DFT results

## rock-salt SrO [Fm-3m], Cl substituting for O, 1 in 16
WC results
remark: doubtful: the moment doesn't fit the electron count, so bands are partly filled on this k-mesh
net spin moment of the cell: 0.771 μB
largest spin moment on one atom: 0.016 μB

## olivine-type Mn2S4Si, Sb on the Si site, 1 in 4
LAK results
remark: not the ground state
net spin moment of the cell: 39 μB
largest spin moment on one atom: 4.526 μB

## cubic BAs [F-43m], neutral As vacancy, 54-atom cell
PBEsol results
remark: doubtful
net spin moment of the cell: 0.110 μB
largest spin moment on one atom: 0.004 μB

## MgZnO2 [P3m1], Ag substituting for Mg (site 3 of 3), 16.7% Ag
PBE results
net spin moment of the cell: 0.998 μB
largest spin moment on one atom: 0.480 μB

## AlCu2GaO4 [C2/m, no. 12], neutral H interstitial, under +2.4% of biaxial strain in the (10-10) plane, 32-atom cell
PBE+rVV10L results
remark: doubtful
net spin moment of the cell: 0.127 μB
largest spin moment on one atom: 0.029 μB

## GaIn3Se3Te [P3m1, no. 156], Bi on the Te site, 1 in 4
PBEsol+D3 results
remark: doubtful: the moment doesn't fit the electron count, so bands are partly filled on this k-mesh
net spin moment of the cell: 0.659 μB
largest spin moment on one atom: 0.285 μB

## MoTe4W [P-3m1, no. 164], Nb on the W site, 1 in 6
rev-vdW-DF2 results
remark: doubtful: the moment doesn't fit the electron count, so bands are partly filled on this k-mesh
net spin moment of the cell: 0.610 μB
largest spin moment on one atom: 0.105 μB

## GaAl4N5 [Imm2], C substituting for N (next to 2 Al and 2 Ga), 20% C
PBEsol results
remark: doubtful
net spin moment of the cell: 0.450 μB
largest spin moment on one atom: 0.133 μB